First-principles data

[r2SCAN] Sc2TiC3 (#164): shear modulus μ = 108 GPa, elastic modulus = 272 GPa
[r2SCAN] orthorhombic iron disilicide: shear modulus μ = 147 GPa, elastic modulus = 354 GPa [observed: Young's modulus = 205 GPa]